With harmonic transition-state theory on RPBE//rev-vdW-DF2, we obtain for H abstraction from N2H4* by Me-amd* yielding NH2NH* and HMe-amd* on the (10-15) surface of ruthenium (HMe-amd: N,N'-dimethylacetamidine, Me-amd: N,N'-dimethylacetamidinate) a log10 of the forward rate constant in s⁻¹ at 200 °C, per site at unit coverages of -0.7, a log10 of the forward rate constant in s⁻¹ at 300 °C, per site at unit coverages of 1.4, a log10 of the forward rate constant in s⁻¹ at 400 °C, per site at unit coverages of 2.9 and a log10 kb (s⁻¹ per site, unit coverages) at 300 °C of 5.4. With harmonic transition-state theory on RPBE//rev-vdW-DF2, we obtain for dissociation of adsorbed BH2OC(CH3)(CHC(CH3)(O)) into acac* and BH2* on Mo(111) (acac: acetylacetonate) a log₁₀ of the forward rate constant kf (s⁻¹) at 200 °C of 10.2, a log₁₀ of the forward rate constant kf (s⁻¹) at 300 °C of 10.7, a log₁₀ of the forward rate constant kf (s⁻¹) at 400 °C of 11.0, a log10 kb (s⁻¹ per site, unit coverages) at 300 °C of 3.2 and a log₁₀ of the surface reaction probability per collision from the gas phase at 300 °C of 0.0.